ZnAg2La6 (P-3m1) was studied in PET-MAD-S 1.6 (machine-learned potential), where its elastic constant C44 equals 7.68 GPa, its Poisson's ratio (Hill average) equals 0.418, its longitudinal speed of sound in a polycrystal equals 2.558 km/s, its transverse speed of sound in a polycrystal equals 0.961 km/s and its elastic Debye temperature equals 104.8 K.